MoSe2, 5 layers, stacking sequence AbA/BcB/CaC/AbA/CaC, site order: bottom to top, uppercase = anion / rev-vdW-DF2 with spin-orbit coupling (remark: not checked against measurements) / EC − E_vac,top at 0.56 of the Γ→K path: -4.338 eV / contribution of layer 1 from the bottom to the conduction band minimum: 26 % / contribution of layer 2 from the bottom to the conduction band minimum: 39 % / contribution of layer 3 from the bottom to the conduction band minimum: 24 % / contribution of layer 4 from the bottom to the conduction band minimum: 9 % / contribution of layer 5 from the bottom to the conduction band minimum: 3 %
α-In2Se3-structured Al2O3 single layer, optimized from a polar initial structure, lower metal tetrahedrally and upper metal octahedrally coordinated / r2SCAN (remark: not checked against measurements; another form is lower than the polar one; the conduction edge is a shallow state that may depend on the vacuum's width) / conduction band edge with respect to the vacuum level above the slab: -5.873 eV